Computed values

Sc2GaSn3, (001) slab, approximately 8 Å thick, indexed in the ordered unit cell, with Ge on the outermost Sn sites
functional: HISS+SOC
remark: doubtful
near-Fermi-level density of states (DOS, window half-width ≈ 0.2 eV): 0.779 states/eV per atom

TiVO4 (Pmma), (110) surface, 5.3 Å film
functional: r2SCAN
net spin moment: 0.17 Bohr magnetons per atom

tetragonal CsSrF3 (P4/mbm), neutral Sr-on-Cs antisite (Sr_Cs), cell size N_atoms = 40
functional: r2SCAN
calculated largest eigenvalue gap in the neighborhood of the Fermi level: 6.669 eV
calculated E_LUMO − E_HOMO: 0.000 eV

tetragonal SrAu2Ga2 (P4/nmm), neutral missing Ga atom (v_Ga) (5-fold site), cell size N_atoms = 30
functional: r2SCAN
mean radial shift ⟨Δr⟩ of the defect's first neighbours (negative if inward): -0.089 Å
maximum displacement of a host atom from its unrelaxed position: 0.340 Å

triclinic Y2C2Se (P-1)
functional: PBEsol
unit-cell edge length a: 3.960 Å
unit-cell edge length b: 6.777 Å
c-axis length: 7.014 Å

monoclinic BaH4O2I2 (C2/c), S substituting for I (S_I), substitution level 1/8
functional: PBEsol
substitutional energy: 2.44 eV

CaAl2O4 (P21/m), Zn substituting for Ca, 1 in 4
functional: PET-OMat-S+D3(BJ) (machine-learned potential)
substitutional energy: 4.72 eV

hexagonal NbMoSi (P-62m)
functional: PET-OMat-S (machine-learned potential)
volume: 15.6 Å³/atom

tetragonal GdZnAsO(100) (P4/nmm), 7.9 Å slab
functional: HSE06
max. atomic spin moment ms: 6.852 μ_B

cubic Pd3In(311) (Pm-3m), 7.2 Å slab
functional: PBEsol
near-Fermi-level density of states (DOS, window half-width ≈ 0.2 eV): 0.836 states/eV per atom

orthorhombic ordered ZnS0.6Se0.4 (Imm2)
functional: HSE06
calculated minimum direct energy gap: 2.878 eV

Bi2As2Se3O4 (Amm2)
functional: r²SCAN+rVV10
remark: doubtful: it includes the strain energy of another functional's geometry
heat of formation: -0.69 eV/atom